Simulation summary

When the etch step (*NH)3SiF + H(g) → (*NH)2SiF• + *NH2 (H• breaking the Si-N back bond, from the N side; NH in place of three of the site's O neighbours) on hydroxylated α-cristobalite SiO₂(101) with 4.9 single silanols per nm² (surface unit cell of 1.63 nm²) is calculated with HSE06-D3(BJ)//r²SCAN+rVV10 with a CCSD(T) cluster correction (remark: this method missed its lab check on barriers; semilocal DFT tends to lower or remove radicals' barriers; the saddle covers only part of the step), the energy barrier from the adsorbed state is 1.15 eV, the ETS relative to the separated reactants is 1.19 eV, the Ea,rev (from an intermediate) is 0.76 eV and the overall energy barrier (largest energy rise from any state to any later state) is 1.19 eV.